DFT results

Be3B2N4 (P63mc) by r2SCAN => incompressibility 278 GPa
BiCsMoO5 (#13) by r2SCAN => incompressibility 13 GPa
Ni4P2Zr (#136) by r2SCAN => incompressibility 213 GPa
Ga6Sb3Se6Y (#186) by r²SCAN+rVV10 => incompressibility 45 GPa
LiO6SbSnZn (#146) by r²SCAN+rVV10 => incompressibility 174 GPa
In8PbSe20Zn6 (#82) by r2SCAN => incompressibility 35 GPa
Ba3O6U (#148) by r²SCAN+rVV10 => incompressibility 82 GPa
Se8Tb6Th (#12) by r2SCAN => incompressibility 78 GPa
La2OSn (#129) by r2SCAN => incompressibility 68 GPa
alpha-ZnC2O4·2H2O by r2SCAN => incompressibility 30 GPa
HfMg2Ni (#63) by r2SCAN => incompressibility 65 GPa
In2O7Pt2 (#227) by r²SCAN+U => incompressibility 222 GPa
CaCoB2 (Pnma) by r2SCAN => incompressibility 120 GPa
C5TaW4 (#194) by r2SCAN => incompressibility 387 GPa
As3Be2Ge2P (#5) by r2SCAN => incompressibility 80 GPa
As6Bi16GdInTe18 (#1) by r²SCAN+rVV10 => incompressibility 27 GPa